Simulation summary

[PET-OMAD-S (machine-learned potential)] LaAgMg3In2 in P-4m2: enthalpy of formation = -0.24 eV per atom
[HSE06] YMnCo4 in F-43m: theoretical E_gap = 0.00 eV
[PET-OMat-S (machine-learned potential)] Heusler InPd2Zr: enthalpy of formation = -0.70 eV per atom
[r²SCAN+rVV10] AlTe in R-3m: V/N = 31.4 Å^3/atom
[LDA] PtTiSi in #216, (110) biaxial strain, ε∥ = +3%, ε⊥ = 0: elastic strain energy = 35.02 meV atom⁻¹, half-trace of the in-plane stress tensor (compression negative) = 11.21 GPa
[r2SCAN] TlRbTeSe4 in #8, lattice fixed to that of KTlTeSe4 (remark: doubtful): mean electronic dielectric constant ε∞ = 9.638, long-wavelength refractive index n∞ averaged over polarisation directions = 3.104
[HSE06] ZrHf3O8 in #10: unit cell dimension a = 4.824 Å, length of lattice vector b = 3.215 Å, c-axis length = 9.649 Å, mass per unit volume = 8.374 g/cm3, nearest-neighbor distance averaged over all atoms = 2.080 Å, ∠(a, c) of the conventional cell = 90.07 degrees
[r2SCAN] WIn2O6 in #162: enthalpy of formation = -1.97 eV per atom